We ran HSE06@PBE on In8 S2 Se3 Te3 [P3m1] (+2.4% uniaxial strain along [1-100]) (remark: doubtful: the gap is so narrow that the bands may be crossed or inverted) and found that its theoretical Eg^dir is 0.080 eV.

We ran HSE03 on a sheet of molybdenum trioxide and found that its theoretical electronic band gap is 2.88 eV.

When In1 La1 N2 [P4/mmm] (at 12 GPa) is calculated with r²SCAN+rVV10 (remark: doubtful), the mean Fermi speed is 3.211 10⁵ m/s.

We ran SCAN on In4Al2B2Sb3As5 [Amm2] and found that its theoretical electronic band gap is 0.00 eV.

We ran PBE on Co1 Cr2 Ga1 [Fm-3m] (at 4.5 GPa) and found that its cell parameter a is 5.856 Å, its density is 7.693 g cm⁻³, its mean NN distance is 2.536 Å, its distance from cobalt to the closest atom in its first coordination shell is 2.536 Å, its longest Co bond length in the first coordination shell is 2.536 Å and its volume change is -2.686 %.

We ran MS2 on Ti2CS2 [I4/mmm] (remark: doubtful: it includes the strain energy of another functional's geometry) and found that its E_f is -0.81 eV atom⁻¹.

When Mn5FeSn2 [Amm2] (+1.2% biaxial strain in the (010) plane) is calculated with r2SCAN, the theoretical electronic band gap is 0.00 eV.

We ran MACE-MPA-0 (machine-learned potential) on Ge7 S3 Se4 [R3m] (R3m order with 29% unlike pairs) and found that its E_f is -0.21 eV atom⁻¹.

When Ge4 Si2 Ti2 W1 [C2] (+2.4% uniaxial strain along [010]) is calculated with r2SCAN, the longest W bond length in the first coordination shell is 2.879 Å and the average transverse strain is -0.357 %.

When Br1 Cs1 I2 Sn1 [Imma] (Imma order) is calculated with r2SCAN (remark: doubtful: it includes the strain energy of another functional's geometry), the E_f is -1.28 eV atom⁻¹.

We ran MACE-MPA-0 (machine-learned potential) on N6 Sc5 Y1 [Pmmm] and found that its E_f is -1.89 eV atom⁻¹.

When Mg5 O7 Zn2 [R-3m] (-0.75% uniaxial strain along [11-20]) is calculated with rigid-ion Morse (force field), the ΔE vs. the undeformed cell is 0.446 meV/atom and the uniaxial tensile stress (negative in compression) is -2.049 GPa.